Computed values

Butyltrihydroxysilane adsorbed on methylated amorphous SiO2 as a model for SiOCH, with 2.8 Si–CH3 nm⁻² and 1.4 OH nm⁻² (1.45 nm² cell) was studied in r2SCAN+rVV10 (remark: not checked against measurements; one patch of a glass that a learned potential made; the slab may have a lower form), where its adsorption energy of the intact molecule, negative when bound equals -1.12 eV.

MoF6 adsorbed on a full inhibitor layer of acetic acid (bound by AcOH + NH2* → C2H3O2* + NH3; 4.3 per nm²) on amorphous Si3N4 surface with 4.3 NH2 nm⁻² and 4.3 NH nm⁻² (1.16 nm² cell) was studied in rev-vdW-DF2//r2SCAN+rVV10 (remark: not checked against measurements; one patch of a glass that a learned potential made; the slab has a lower form), where its adsorption energy of the intact molecule, negative when bound equals -0.44 eV.

Within rev-vdW-DF2//r2SCAN+rVV10, butanethiol adsorbed on TiN(111) surface with 1 ML of F at the lattice positions of the next N layer (0.93 nm² cell) (remark: not checked against measurements) is found to have an adsorption energy of the intact molecule, negative when bound of -0.38 eV.

Within r2SCAN+rVV10, (cyclopentadienyl)trimethoxohafnium adsorbed on clean Mo(110) (1.12 nm² cell) is found to have an adsorption energy of the intact molecule, negative when bound of -3.34 eV.

Tetrakis(dimethylamido)hafnium adsorbed on a full inhibitor layer of 1,3-dimethylimidazol-2-ylidene (bound by IMe → C5H7N2* + ½ H2; 3.8 per nm²) on clean Ru(0001) (1.57 nm² cell) was studied in optB88-vdW//r2SCAN+rVV10 (remark: not checked against measurements), where its adsorption energy of the intact molecule, negative when bound equals -0.87 eV.

(cyclopentadienyl)tris(dimethylamido)hafnium adsorbed on a full inhibitor layer of pivalic acid (bound by tBuCOOH + OH* → C5H9O2* + H2O; 3.3 per nm²), less one molecule per cell, on amorphous HfO2 film surface with an areal OH density of 6.7/nm² (1.19 nm² cell) was studied in optB88-vdW//r2SCAN+rVV10 (remark: not checked against measurements; one patch of a glass that a learned potential made), where its adsorption energy of the intact molecule, negative when bound equals -1.41 eV.

Within r2SCAN+rVV10, MoCl5 adsorbed on a full inhibitor layer of bis(dimethylamino)dimethylsilane (bound by SiMe2(NMe2)2 → SiC4H12N* + C2H6N*; 1.3 per nm²) on clean W(110) (1.48 nm² cell) (remark: not checked against measurements; the adsorbed precursor is ionized, so this holds only at about one per cell) is found to have an adsorption energy of the intact molecule, negative when bound of -2.11 eV.

Within HSE06-D3(BJ)//r2SCAN+rVV10, MoO2Cl2 adsorbed on a full inhibitor layer of butyltrihydroxysilane (bound by Si(nBu)(OH)3 + OH* → SiC4H11O3* + H2O; 3.6 per nm²) on amorphous Al2O3 film surface with an areal OH density of 7.2/nm² (1.11 nm² cell) (remark: not checked against measurements; includes a rearrangement of the surface; one patch of a glass that a learned potential made; the slab has a lower form) is found to have an adsorption energy of the intact molecule, negative when bound of -0.76 eV.

Tricarbonyl(trimethylenemethane)ruthenium adsorbed on a full inhibitor layer of hexanethiol (bound by HexSH → C6H13S* + ½ H2; 6.1 per nm²), less one molecule per cell, on clean Cu(111) (1.48 nm² cell) was studied in r2SCAN+rVV10 (remark: not checked against measurements), where its adsorption energy of the intact molecule, negative when bound equals -0.56 eV.

Bis(ethylcyclopentadienyl)ruthenium adsorbed on a full inhibitor layer of (dimethylamino)trimethylsilane (bound by SiMe3(NMe2) + H* → SiC3H9* + C2H7N; 3.4 per nm²) on amorphous InGaZnO4 film surface with an areal OH density of 6.9/nm² (1.16 nm² cell) was studied in HSE06-D3(BJ)//r2SCAN+rVV10 (remark: not checked against measurements; crowded by its periodic images; one patch of a glass that a learned potential made; the slab has a lower form), where its adsorption energy of the intact molecule, negative when bound equals -0.77 eV.

MoF6 adsorbed on disordered RuO2 layer on Ru(0001), with 3.8 OH per nm² (a model of ruthenium's native oxide) (1.57 nm² cell) was studied in RPBE//r2SCAN+rVV10 (remark: not checked against measurements; a structure isn't fully relaxed; its electronic state is in doubt; one patch of a glass that a learned potential made; the reference surface relaxed to a lower form), where its adsorption energy of the intact molecule, negative when bound equals 0.42 eV.

Within rev-vdW-DF2//r2SCAN+rVV10, HfCl4 adsorbed on a full inhibitor layer of butanal (bound by butanal + H* → C4H9O*; 3.0 per nm²) on hydroxylated m-ZrO2(-111) slab carrying 4.5 bridging OH per nm² (1.33 nm² cell) (remark: not checked against measurements) is found to have an adsorption energy of the intact molecule, negative when bound of -1.15 eV.